Relaxed structures from a DFT study of In at the coincidence interface of Cu(111) with Al-terminated wurtzite AlN(0001)

They can include metastable forms and reference structures, such as a clean host or a free molecule. Learned potentials proposed many of the starting structures, and made any amorphous part.

A periodic cell (Al36Cu90InN36), relaxed in r2SCAN with the first 31 atoms held:
163
Lattice="8.849 2.1896 0 -6.3207 6.5687 0 0 0 24.834" pbc="T T T"
Al -0.415 1.695 21.163
Al 2.532 2.424 21.188
Al 5.483 3.158 21.188
Al -2.521 3.887 21.188
Al 0.422 4.62 21.188
Al 3.372 5.347 21.188
Al -4.635 6.074 21.163
Al -1.684 6.802 21.188
Al 1.267 7.54 21.163
N 2.532 8.752 21.696
N -2.098 2.185 21.773
N 0.848 2.913 21.769
N 1.684 5.836 21.773
N 4.638 6.561 21.769
N -3.369 7.286 21.773
N -0.419 8.024 21.769
N 3.796 3.643 21.854
N -1.261 5.103 21.875
Cu 6.308 2.039 23.657
Cu -1.423 2.164 23.677
Cu 3.806 2.225 23.672
Cu 1.15 2.269 23.657
Cu 2.563 4.343 23.672
Cu 5.019 4.361 23.672
Cu 1.365 6.432 23.677
Cu 3.929 6.621 23.657
Cu -3.725 6.712 23.677
Cu 2.532 8.752 23.653
Cu -0.07 4.348 23.751
Cu -2.51 4.449 23.751
Cu -1.202 6.512 23.751
Cu -0.017 1.45 0.849
Cu -5.04 5.85 0.848
Cu 1.281 8 0.849
Cu 5.044 1.444 0.896
Cu 2.503 1.487 0.877
Cu -1.27 3.618 0.929
Cu 3.799 3.64 0.901
Cu 6.311 3.595 0.878
Cu 1.273 3.66 0.893
Cu 0.031 5.832 0.929
Cu 2.582 5.838 0.874
Cu 5.079 5.819 0.894
Cu -2.537 5.853 0.929
Cu 1.266 0.713 2.934
Cu 7.592 2.899 2.936
Cu 2.539 7.285 2.932
Cu -2.525 2.895 2.96
Cu 0.011 2.9 2.95
Cu 2.536 2.905 2.955
Cu 5.063 2.903 2.961
Cu -3.789 5.093 2.952
Cu -1.257 5.095 2.964
Cu 1.283 5.095 2.956
Cu 3.804 5.093 2.954
Cu -2.528 7.293 2.963
Cu 0.008 7.29 2.954
Cu -1.26 2.168 5
Cu 1.272 2.164 4.998
Cu 3.802 2.173 5.02
Cu 6.328 2.171 5.014
Cu -2.523 4.365 5.011
Cu 0.008 4.357 5.005
Cu 2.54 4.354 5.005
Cu 5.062 4.363 5.019
Cu 1.274 6.546 4.997
Cu -3.787 6.555 5.003
Cu -1.256 6.554 5.014
Cu 3.803 6.55 5.002
Cu 2.534 8.732 4.99
Cu 0.002 1.42 7.038
Cu 2.549 5.809 7.044
Cu 2.537 1.442 7.072
Cu 5.061 1.437 7.087
Cu -1.263 3.623 7.059
Cu 1.277 3.616 7.05
Cu 3.801 3.626 7.077
Cu 6.321 3.628 7.073
Cu -5.045 5.814 7.054
Cu -2.528 5.827 7.068
Cu 0.008 5.812 7.057
Cu 5.071 5.819 7.078
Cu 1.266 7.989 7.055
Cu 1.282 0.699 9.098
Cu 0.013 2.852 9.068
Cu 2.544 2.896 9.141
Cu 5.058 2.901 9.141
Cu 7.584 2.874 9.089
Cu -3.782 5.08 9.135
Cu -1.288 5.098 9.098
Cu 1.303 5.09 9.073
Cu 3.814 5.078 9.125
Cu -0.007 7.261 9.14
Cu 2.543 7.26 9.086
Cu -2.518 2.895 9.153
Cu -2.524 7.284 9.158
Cu 2.545 8.723 11.108
Cu -1.285 2.07 11.189
Cu 1.311 2.077 11.232
Cu 6.331 2.152 11.189
Cu -3.793 6.521 11.208
Cu 1.316 6.605 11.204
Cu 3.789 6.553 11.186
Cu 3.81 2.166 11.282
Cu -2.598 4.344 11.33
In 0.021 4.342 11.278
Cu 5.078 4.349 11.278
Cu 2.623 4.36 11.261
Cu -1.302 6.603 11.338
Al 2.958 0.743 13.584
Al 3.795 3.643 13.575
Al -4.207 4.382 13.589
Al 6.716 4.372 13.592
Al 1.707 5.826 13.616
Al -0.425 8.014 13.592
Al 2.526 8.752 13.603
Al 0.848 2.889 13.681
Al -1.293 5.119 13.7
N -4.629 6.087 14.244
N 1.264 7.529 14.249
N -0.442 1.691 14.26
N 2.539 2.43 14.273
N 5.473 3.149 14.252
N -2.539 3.88 14.275
N 0.419 4.615 14.264
N 3.384 5.346 14.256
N -1.692 6.822 14.28
Al -0.431 1.693 16.167
Al 2.537 2.426 16.169
Al 5.476 3.156 16.152
Al -2.537 3.882 16.173
Al 0.424 4.616 16.172
Al 3.375 5.345 16.156
Al -4.632 6.079 16.153
Al -1.687 6.816 16.177
Al 1.264 7.534 16.157
N 0.844 2.91 16.768
N 3.796 3.645 16.774
N 6.736 4.372 16.777
N -1.266 5.103 16.769
N 1.688 5.83 16.77
N 4.632 6.564 16.775
N -3.371 7.293 16.78
N -0.419 8.026 16.776
N 2.53 8.749 16.763
Al 0.847 2.913 18.673
Al 3.795 3.644 18.668
Al 6.741 4.375 18.675
Al -1.263 5.103 18.668
Al 1.687 5.831 18.672
Al 4.635 6.561 18.674
Al -3.368 7.291 18.677
Al -0.421 8.025 18.675
Al 2.531 8.751 18.666
N -0.42 1.7 19.26
N 2.536 2.43 19.286
N 5.474 3.161 19.289
N -2.524 3.892 19.287
N 0.417 4.616 19.285
N 3.372 5.34 19.287
N -4.63 6.074 19.264
N -1.68 6.801 19.287
N 1.263 7.533 19.262

A periodic cell (Al36Cu90InN36), relaxed in r2SCAN with the first 31 atoms held:
163
Lattice="8.849 2.1896 0 -6.3207 6.5687 0 0 0 24.834" pbc="T T T"
Al -0.415 1.695 21.163
Al 2.532 2.424 21.188
Al 5.483 3.158 21.188
Al -2.521 3.887 21.188
Al 0.422 4.62 21.188
Al 3.372 5.347 21.188
Al -4.635 6.074 21.163
Al -1.684 6.802 21.188
Al 1.267 7.54 21.163
N 2.532 8.752 21.696
N -2.098 2.185 21.773
N 0.848 2.913 21.769
N 1.684 5.836 21.773
N 4.638 6.561 21.769
N -3.369 7.286 21.773
N -0.419 8.024 21.769
N 3.796 3.643 21.854
N -1.261 5.103 21.875
Cu 6.308 2.039 23.657
Cu -1.423 2.164 23.677
Cu 3.806 2.225 23.672
Cu 1.15 2.269 23.657
Cu 2.563 4.343 23.672
Cu 5.019 4.361 23.672
Cu 1.365 6.432 23.677
Cu 3.929 6.621 23.657
Cu -3.725 6.712 23.677
Cu 2.532 8.752 23.653
Cu -0.07 4.348 23.751
Cu -2.51 4.449 23.751
Cu -1.202 6.512 23.751
Cu -0.02 1.448 0.849
Cu 5.041 1.44 0.894
Cu 2.499 1.485 0.875
Cu -1.273 3.615 0.928
Cu 3.796 3.639 0.897
Cu 6.308 3.592 0.875
Cu 1.269 3.659 0.893
Cu -5.045 5.847 0.85
Cu -2.542 5.849 0.928
Cu 0.026 5.829 0.93
Cu 2.577 5.837 0.878
Cu 5.075 5.815 0.893
Cu 1.279 7.997 0.851
Cu 1.26 0.709 2.937
Cu 2.529 2.904 2.95
Cu 5.058 2.898 2.95
Cu 7.59 2.896 2.935
Cu 2.531 7.28 2.944
Cu -2.529 2.888 2.957
Cu 0.006 2.898 2.95
Cu -3.798 5.084 2.953
Cu -1.266 5.088 2.966
Cu 1.273 5.093 2.961
Cu 3.796 5.089 2.954
Cu -2.535 7.285 2.958
Cu 0.001 7.283 2.954
Cu -1.26 2.165 5.001
Cu 1.266 2.165 4.994
Cu 3.795 2.165 4.998
Cu 6.323 2.165 4.998
Cu -2.535 4.347 5.013
Cu -0.007 4.355 5.014
Cu 2.525 4.353 5.005
Cu 5.055 4.354 5.005
Cu -3.795 6.538 5
Cu -1.268 6.539 5.012
Cu 1.258 6.54 5.015
Cu 3.787 6.539 5.012
Cu 2.528 8.732 5.002
Cu 2.528 1.424 7.037
Cu 5.057 1.424 7.046
Cu 3.788 3.619 7.045
Cu 6.327 3.624 7.045
Cu 0.007 1.432 7.055
Cu -1.276 3.617 7.079
Cu 1.25 3.624 7.055
Cu -5.057 5.799 7.065
Cu -2.535 5.787 7.068
Cu -0.014 5.803 7.09
Cu 2.518 5.796 7.071
Cu 5.046 5.796 7.082
Cu 1.258 7.994 7.061
Cu 1.278 0.687 9.099
Cu -2.542 2.885 9.145
Cu -0.014 2.895 9.118
Cu 2.498 2.895 9.063
Cu 5.078 2.905 9.06
Cu 7.593 2.896 9.09
Cu -3.802 5.049 9.147
Cu 1.245 5.07 9.148
Cu 3.772 5.055 9.138
Cu -2.531 7.224 9.071
Cu 2.515 7.249 9.101
Cu -0.016 7.268 9.133
Cu -1.277 5.061 9.18
Cu 2.53 8.713 11.114
Cu 1.169 2.134 11.168
Cu -1.279 2.152 11.193
Cu 6.408 2.16 11.189
Cu -3.836 6.46 11.248
Cu 1.263 6.543 11.201
Cu 3.759 6.536 11.2
In 3.796 2.142 11.253
Cu -2.533 4.343 11.318
Cu -0.004 4.316 11.31
Cu 2.47 4.397 11.289
Cu 5.078 4.424 11.286
Cu -1.208 6.46 11.293
Al 0.833 2.923 13.583
Al -4.198 4.385 13.587
Al 6.726 4.379 13.588
Al -1.257 5.103 13.595
Al 1.699 5.817 13.592
Al -0.405 8.007 13.615
Al 2.529 8.755 13.607
Al 3.796 3.675 13.678
Al -3.37 7.289 13.684
N -0.428 1.702 14.242
N 2.522 2.438 14.266
N 5.485 3.149 14.263
N -2.524 3.892 14.256
N 0.425 4.618 14.258
N 3.382 5.372 14.275
N -4.638 6.075 14.267
N -1.675 6.803 14.27
N 1.277 7.525 14.252
Al -0.422 1.701 16.151
Al 2.526 2.432 16.169
Al 5.487 3.157 16.164
Al -2.525 3.89 16.157
Al 0.424 4.615 16.157
Al 3.375 5.357 16.172
Al -4.634 6.074 16.172
Al -1.675 6.804 16.169
Al 1.27 7.532 16.159
N -2.105 2.189 16.771
N 0.843 2.915 16.774
N 3.797 3.647 16.767
N -4.206 4.374 16.781
N -1.26 5.101 16.774
N 1.687 5.83 16.776
N -3.364 7.296 16.769
N -0.416 8.024 16.774
N 2.529 8.756 16.764
Al -2.104 2.189 18.671
Al 0.846 2.916 18.674
Al 3.796 3.645 18.666
Al -1.26 5.102 18.668
Al 1.686 5.831 18.674
Al 4.64 6.561 18.678
Al -3.364 7.293 18.672
Al -0.419 8.025 18.674
Al 2.53 8.754 18.668
N -0.419 1.702 19.263
N 2.538 2.43 19.284
N 5.476 3.162 19.285
N -2.521 3.892 19.29
N 0.419 4.617 19.29
N 3.373 5.34 19.286
N -4.628 6.077 19.261
N -1.679 6.802 19.287
N 1.265 7.534 19.263

A periodic cell (Al36Cu90InN36), relaxed in r2SCAN with the first 31 atoms held:
163
Lattice="8.849 2.1896 0 -6.3207 6.5687 0 0 0 24.834" pbc="T T T"
Al -0.415 1.695 21.163
Al 2.532 2.424 21.188
Al 5.483 3.158 21.188
Al -2.521 3.887 21.188
Al 0.422 4.62 21.188
Al 3.372 5.347 21.188
Al -4.635 6.074 21.163
Al -1.684 6.802 21.188
Al 1.267 7.54 21.163
N 2.532 8.752 21.696
N -2.098 2.185 21.773
N 0.848 2.913 21.769
N 1.684 5.836 21.773
N 4.638 6.561 21.769
N -3.369 7.286 21.773
N -0.419 8.024 21.769
N 3.796 3.643 21.854
N -1.261 5.103 21.875
Cu 6.308 2.039 23.657
Cu -1.423 2.164 23.677
Cu 3.806 2.225 23.672
Cu 1.15 2.269 23.657
Cu 2.563 4.343 23.672
Cu 5.019 4.361 23.672
Cu 1.365 6.432 23.677
Cu 3.929 6.621 23.657
Cu -3.725 6.712 23.677
Cu 2.532 8.752 23.653
Cu -0.07 4.348 23.751
Cu -2.51 4.449 23.751
Cu -1.202 6.512 23.751
Cu -0.026 1.462 0.849
Cu -5.049 5.86 0.849
Cu 2.494 1.498 0.874
Cu 5.035 1.454 0.893
Cu -1.279 3.629 0.931
Cu 6.302 3.608 0.878
Cu 1.263 3.671 0.894
Cu 3.789 3.651 0.899
Cu 0.021 5.843 0.929
Cu 2.573 5.849 0.876
Cu 5.07 5.828 0.896
Cu -2.546 5.863 0.929
Cu 1.273 8.012 0.85
Cu 1.252 0.734 2.932
Cu 7.577 2.924 2.937
Cu 2.521 7.306 2.933
Cu -2.541 2.917 2.967
Cu -0.007 2.922 2.955
Cu 2.516 2.927 2.952
Cu 5.045 2.927 2.953
Cu -3.805 5.112 2.955
Cu -1.276 5.115 2.969
Cu 1.262 5.117 2.957
Cu 3.785 5.114 2.954
Cu -2.545 7.314 2.958
Cu -0.01 7.312 2.95
Cu -1.283 2.203 5.015
Cu 1.248 2.192 4.999
Cu 3.775 2.208 5.007
Cu 6.302 2.208 4.999
Cu 8.835 2.199 4.987
Cu -2.547 4.393 5.028
Cu -0.021 4.387 5.015
Cu 2.507 4.384 5.003
Cu 5.034 4.394 5.015
Cu -3.803 6.581 5.003
Cu -1.281 6.585 5.012
Cu 1.244 6.579 4.995
Cu 3.774 6.577 5
Cu 2.502 5.844 7.041
Cu -5.066 5.853 7.04
Cu 1.237 8.045 7.032
Cu -0.029 1.467 7.056
Cu 2.513 1.475 7.059
Cu 5.022 1.488 7.058
Cu 1.234 3.643 7.054
Cu -1.294 3.667 7.1
Cu 3.758 3.671 7.068
Cu 6.284 3.672 7.07
Cu -0.03 5.847 7.063
Cu -2.54 5.859 7.092
Cu 5.029 5.854 7.082
Cu 2.519 7.325 9.043
Cu 1.251 0.75 9.083
Cu -0.032 2.923 9.13
Cu 2.503 2.934 9.124
Cu 7.536 2.942 9.095
Cu 5.003 2.961 9.13
Cu -3.803 5.127 9.127
Cu 1.23 5.081 9.079
Cu 3.749 5.125 9.131
Cu -0.07 7.341 9.069
Cu -2.571 2.944 9.158
Cu -1.288 5.13 9.198
Cu -2.556 7.33 9.15
Cu -0.001 0.086 11.107
Cu -1.309 2.198 11.195
Cu 1.232 2.195 11.179
Cu 6.236 2.29 11.207
Cu -3.847 6.592 11.196
In 1.201 6.611 11.24
Cu 3.822 6.605 11.173
Cu 3.748 2.204 11.27
Cu -0.078 4.308 11.302
Cu 2.511 4.329 11.276
Cu -2.57 4.391 11.321
Cu 5.01 4.423 11.282
Cu -1.397 6.598 11.341
Al 0.84 2.903 13.587
Al 3.804 3.626 13.574
Al -4.191 4.361 13.588
Al 6.731 4.359 13.593
Al -1.258 5.083 13.601
Al -6.302 6.557 13.618
Al -3.347 7.293 13.589
Al -0.419 8.007 13.625
Al 1.716 5.782 13.787
N -0.423 1.687 14.248
N 2.532 2.419 14.248
N -4.614 6.067 14.245
N 5.482 3.139 14.261
N -2.518 3.872 14.259
N 0.415 4.586 14.29
N 3.416 5.324 14.286
N -1.672 6.787 14.263
N 1.278 7.522 14.271
Al -0.417 1.689 16.154
Al 2.537 2.416 16.151
Al 5.484 3.147 16.16
Al -2.522 3.877 16.158
Al 0.418 4.592 16.185
Al 3.398 5.329 16.182
Al -4.621 6.067 16.154
Al -1.677 6.794 16.163
Al 1.272 7.533 16.18
N 0.854 2.896 16.778
N 3.801 3.626 16.779
N -4.201 4.367 16.779
N 6.747 4.365 16.771
N -1.262 5.093 16.78
N 1.696 5.816 16.763
N -6.308 6.556 16.764
N -3.36 7.285 16.769
N -0.417 8.014 16.775
Al 0.852 2.905 18.676
Al 3.799 3.634 18.67
Al 6.747 4.371 18.672
Al -1.261 5.098 18.672
Al 1.69 5.824 18.672
Al -6.312 6.559 18.668
Al 4.643 6.557 18.677
Al -3.362 7.287 18.67
Al -0.419 8.019 18.675
N -0.417 1.696 19.263
N 2.541 2.422 19.289
N 5.48 3.156 19.288
N -2.519 3.885 19.291
N 0.422 4.611 19.285
N 3.376 5.334 19.284
N -4.625 6.071 19.263
N -1.678 6.796 19.289
N 1.268 7.528 19.258

A periodic cell (Al36Cu90InN36), relaxed in r2SCAN with the first 31 atoms held:
163
Lattice="8.849 2.1896 0 -6.3207 6.5687 0 0 0 24.834" pbc="T T T"
Al -0.415 1.695 21.163
Al 2.532 2.424 21.188
Al 5.483 3.158 21.188
Al -2.521 3.887 21.188
Al 0.422 4.62 21.188
Al 3.372 5.347 21.188
Al -4.635 6.074 21.163
Al -1.684 6.802 21.188
Al 1.267 7.54 21.163
N 2.532 8.752 21.696
N -2.098 2.185 21.773
N 0.848 2.913 21.769
N 1.684 5.836 21.773
N 4.638 6.561 21.769
N -3.369 7.286 21.773
N -0.419 8.024 21.769
N 3.796 3.643 21.854
N -1.261 5.103 21.875
Cu 6.308 2.039 23.657
Cu -1.423 2.164 23.677
Cu 3.806 2.225 23.672
Cu 1.15 2.269 23.657
Cu 2.563 4.343 23.672
Cu 5.019 4.361 23.672
Cu 1.365 6.432 23.677
Cu 3.929 6.621 23.657
Cu -3.725 6.712 23.677
Cu 2.532 8.752 23.653
Cu -0.07 4.348 23.751
Cu -2.51 4.449 23.751
Cu -1.202 6.512 23.751
Cu -0.017 1.443 0.85
Cu -5.041 5.842 0.849
Cu 5.045 1.435 0.897
Cu 2.503 1.479 0.876
Cu -1.269 3.611 0.929
Cu 3.799 3.632 0.898
Cu 6.312 3.588 0.876
Cu 1.273 3.654 0.893
Cu -2.537 5.843 0.931
Cu 0.03 5.825 0.932
Cu 2.581 5.83 0.875
Cu 5.079 5.81 0.892
Cu 1.28 7.992 0.85
Cu 1.267 0.697 2.934
Cu 7.592 2.886 2.936
Cu 2.535 7.268 2.934
Cu -2.524 2.881 2.958
Cu 0.012 2.887 2.951
Cu 2.537 2.889 2.95
Cu 5.064 2.887 2.955
Cu -3.792 5.074 2.952
Cu -1.258 5.08 2.971
Cu 1.281 5.081 2.961
Cu 3.803 5.076 2.951
Cu -2.527 7.273 2.964
Cu 0.006 7.273 2.963
Cu 1.276 2.144 4.993
Cu 3.807 2.147 5.006
Cu -1.257 2.153 5
Cu 6.329 2.151 5.013
Cu -2.525 4.343 5.016
Cu 0.007 4.338 5.017
Cu 2.539 4.329 5.002
Cu 5.066 4.34 5.007
Cu -3.785 6.522 5.002
Cu -1.257 6.526 5.031
Cu 1.269 6.522 5.014
Cu 3.793 6.519 4.998
Cu 2.532 8.712 4.988
Cu 0.007 1.404 7.032
Cu 2.548 1.401 7.044
Cu -5.051 5.766 7.039
Cu 5.066 1.408 7.084
Cu -1.269 3.609 7.073
Cu 1.274 3.59 7.052
Cu 3.815 3.595 7.051
Cu 6.332 3.604 7.065
Cu -2.521 5.788 7.098
Cu 0.004 5.777 7.1
Cu 2.532 5.761 7.06
Cu 5.061 5.786 7.068
Cu 1.269 7.967 7.06
Cu 1.285 0.624 9.039
Cu -2.533 2.867 9.136
Cu -0.015 2.871 9.074
Cu 2.58 2.869 9.069
Cu 5.08 2.869 9.128
Cu 7.6 2.858 9.091
Cu -3.781 5.032 9.135
Cu 1.269 5.022 9.148
Cu 3.808 5.035 9.117
Cu 0.003 7.235 9.141
Cu 2.53 7.199 9.084
Cu -1.264 5.051 9.202
Cu -2.51 7.244 9.159
Cu 2.509 8.606 11.109
Cu -1.328 2.108 11.174
In 1.302 2.078 11.232
Cu 6.362 2.117 11.186
Cu -3.721 6.408 11.23
Cu 1.272 6.491 11.19
Cu 3.806 6.502 11.181
Cu 3.913 2.118 11.286
Cu -2.514 4.283 11.33
Cu 5.064 4.319 11.271
Cu -0.011 4.355 11.332
Cu 2.584 4.373 11.257
Cu -1.228 6.507 11.316
Al 2.967 0.744 13.622
Al 8.836 2.192 13.625
Al 3.795 3.655 13.576
Al -4.206 4.397 13.589
Al 6.714 4.389 13.588
Al -1.268 5.117 13.599
Al 1.691 5.83 13.592
Al -0.43 8.023 13.593
Al 0.819 2.946 13.782
N 3.377 5.36 14.246
N 1.259 7.535 14.248
N -0.452 1.703 14.276
N 2.533 2.444 14.279
N 5.472 3.161 14.253
N -2.531 3.902 14.258
N 0.411 4.654 14.293
N -4.636 6.098 14.252
N -1.683 6.813 14.269
Al -0.439 1.698 16.181
Al 2.539 2.434 16.178
Al 5.475 3.165 16.153
Al -2.532 3.896 16.158
Al 0.416 4.638 16.189
Al 3.372 5.355 16.15
Al -4.634 6.085 16.16
Al -1.683 6.814 16.165
Al 1.261 7.539 16.156
N 2.953 0.73 16.776
N 5.898 1.464 16.773
N 0.841 2.921 16.765
N 3.795 3.656 16.775
N 6.73 4.384 16.779
N -1.271 5.111 16.783
N 1.691 5.841 16.778
N 4.633 6.569 16.77
N 2.526 8.755 16.766
Al 5.898 1.46 18.673
Al 0.846 2.918 18.673
Al 3.795 3.65 18.668
Al 6.738 4.381 18.676
Al -1.267 5.108 18.674
Al 1.688 5.837 18.676
Al 4.636 6.564 18.671
Al -3.366 7.295 18.675
Al 2.529 8.754 18.669
N -0.422 1.705 19.259
N 2.535 2.434 19.284
N 5.473 3.164 19.288
N -2.526 3.896 19.291
N 0.417 4.62 19.286
N 3.372 5.344 19.288
N -4.63 6.078 19.262
N -1.681 6.806 19.29
N 1.261 7.537 19.263

A periodic cell (Al36Cu90InN36), relaxed in r2SCAN with the first 31 atoms held:
163
Lattice="8.849 2.1896 0 -6.3207 6.5687 0 0 0 24.834" pbc="T T T"
Al -0.415 1.695 21.163
Al 2.532 2.424 21.188
Al 5.483 3.158 21.188
Al -2.521 3.887 21.188
Al 0.422 4.62 21.188
Al 3.372 5.347 21.188
Al -4.635 6.074 21.163
Al -1.684 6.802 21.188
Al 1.267 7.54 21.163
N 2.532 8.752 21.696
N -2.098 2.185 21.773
N 0.848 2.913 21.769
N 1.684 5.836 21.773
N 4.638 6.561 21.769
N -3.369 7.286 21.773
N -0.419 8.024 21.769
N 3.796 3.643 21.854
N -1.261 5.103 21.875
Cu 6.308 2.039 23.657
Cu -1.423 2.164 23.677
Cu 3.806 2.225 23.672
Cu 1.15 2.269 23.657
Cu 2.563 4.343 23.672
Cu 5.019 4.361 23.672
Cu 1.365 6.432 23.677
Cu 3.929 6.621 23.657
Cu -3.725 6.712 23.677
Cu 2.532 8.752 23.653
Cu -0.07 4.348 23.751
Cu -2.51 4.449 23.751
Cu -1.202 6.512 23.751
Cu -0.019 1.451 0.849
Cu -5.043 5.848 0.849
Cu 1.277 7.999 0.849
Cu 5.04 1.442 0.894
Cu 2.5 1.486 0.875
Cu -1.272 3.619 0.931
Cu 3.795 3.639 0.897
Cu 6.308 3.595 0.875
Cu 1.27 3.66 0.893
Cu -2.539 5.85 0.931
Cu 0.026 5.831 0.931
Cu 2.577 5.838 0.874
Cu 5.075 5.817 0.893
Cu 1.264 0.711 2.932
Cu 7.588 2.902 2.931
Cu 3.794 5.091 2.949
Cu 2.529 7.284 2.931
Cu -2.529 2.896 2.959
Cu 0.007 2.901 2.955
Cu 2.53 2.904 2.951
Cu 5.057 2.904 2.95
Cu -3.795 5.087 2.955
Cu -1.263 5.092 2.975
Cu 1.273 5.093 2.959
Cu -2.532 7.287 2.961
Cu -0.001 7.288 2.955
Cu -1.266 2.174 5.002
Cu 1.27 2.163 4.996
Cu 3.8 2.169 5.003
Cu 6.32 2.176 4.996
Cu 2.524 4.349 5.002
Cu -2.531 4.359 5.027
Cu -0.002 4.355 5.026
Cu 5.049 4.365 5.003
Cu -3.788 6.544 5.003
Cu -1.264 6.548 5.027
Cu 1.257 6.544 5.001
Cu 3.784 6.544 4.995
Cu 2.527 8.737 4.983
Cu -0.003 1.435 7.036
Cu 2.547 1.432 7.047
Cu 6.303 3.64 7.045
Cu -5.057 5.807 7.037
Cu 2.515 5.789 7.043
Cu 1.256 7.999 7.034
Cu 5.064 1.437 7.07
Cu -1.273 3.625 7.098
Cu 1.26 3.604 7.07
Cu 3.788 3.621 7.052
Cu -2.525 5.811 7.1
Cu -0.006 5.802 7.096
Cu 5.04 5.818 7.071
Cu 1.301 0.713 9.047
Cu 7.543 2.915 9.044
Cu 2.514 7.22 9.043
Cu -2.564 2.908 9.138
Cu -0.005 2.885 9.132
Cu 2.544 2.886 9.114
Cu 5.037 2.906 9.112
Cu 1.253 5.039 9.135
Cu -3.8 5.076 9.135
Cu 3.774 5.056 9.112
Cu -2.503 7.28 9.142
Cu -0.007 7.265 9.129
Cu -1.27 5.076 9.213
Cu -1.318 2.229 11.179
Cu 1.303 2.213 11.174
Cu 6.234 2.162 11.165
Cu -3.71 6.529 11.189
Cu 1.21 6.452 11.177
Cu 3.814 6.459 11.175
In 2.519 8.719 11.194
Cu 3.783 2.158 11.27
Cu -0.012 4.325 11.327
Cu 2.522 4.34 11.267
Cu 5.044 4.339 11.263
Cu -2.548 4.351 11.333
Cu -1.257 6.539 11.328
Al 2.97 0.737 13.591
Al 0.836 2.922 13.591
Al 3.795 3.644 13.571
Al -4.198 4.382 13.593
Al 6.727 4.383 13.591
Al -1.26 5.103 13.602
Al 1.692 5.813 13.591
Al -0.42 8.009 13.592
Al -6.317 6.565 13.88
N 2.526 2.431 14.248
N 5.481 3.151 14.245
N 3.381 5.351 14.246
N -0.435 1.728 14.289
N -2.526 3.891 14.261
N 0.423 4.615 14.26
N -4.598 6.078 14.29
N -1.679 6.805 14.261
N 1.251 7.508 14.288
Al 5.479 3.157 16.149
Al 3.375 5.345 16.15
Al -0.427 1.723 16.191
Al 2.533 2.429 16.15
Al -2.527 3.889 16.158
Al 0.425 4.614 16.158
Al -4.605 6.072 16.191
Al -1.68 6.808 16.158
Al 1.251 7.516 16.19
N 2.532 8.753 16.744
N 2.964 0.734 16.781
N 5.894 1.459 16.781
N 0.854 2.919 16.781
N 3.796 3.644 16.764
N 6.732 4.378 16.78
N -1.26 5.103 16.772
N 1.692 5.82 16.78
N 4.639 6.554 16.781
Al 0.852 2.917 18.678
Al 3.796 3.644 18.661
Al 6.739 4.378 18.677
Al -1.261 5.103 18.667
Al 1.688 5.826 18.677
Al 4.639 6.556 18.678
Al -3.361 7.296 18.677
Al -0.424 8.026 18.677
Al 2.532 8.753 18.664
N -0.419 1.701 19.257
N 2.54 2.431 19.289
N 5.474 3.162 19.288
N -2.521 3.893 19.291
N 0.418 4.617 19.291
N 3.374 5.338 19.289
N -4.628 6.076 19.257
N -1.679 6.8 19.291
N 1.265 7.534 19.257
